Calculated properties

Task: estimate the r2SCAN result for ZnPd₄Mg (C2/m).
Answer: plasma frequency 6.42 eV, rms Fermi velocity 8.90 ×10⁵ m/s, resistivity times mean free path 10.8 ×10⁻¹⁶ Ω m², lowest plasma frequency 5.98 eV, highest plasma frequency 6.72 eV and resistivity times mean free path along best axis 9.74 ×10⁻¹⁶ Ω m²

Task: estimate the r2SCAN result for AuGe5Se4 (I4/mmm).
Answer: resistivity times mean free path along worst axis 27.5 ×10⁻¹⁶ Ω m²